DFT results

[DFT-r2SCAN] (100)-oriented tetragonal YInV2O8 surface (I-4m2), film 10.5 angstroms in thickness: ionization potential = 7.7 eV
[r2SCAN+D3(BJ)-ATM+SOC] (11-20)-oriented rhombohedral Y2BiTe surface (R-3m), film 6.6 angstroms in thickness: DOS within ~0.2 eV of E_F = 0.410 states/eV per atom